Calculated properties

## HfNb2Al2 (P4/mbm), Si substituting for Al, 1 in 12
DFT-PBEsol results
mean density of states in a window of roughly ±0.4 eV centred on E_F: 0.611 states/eV per atom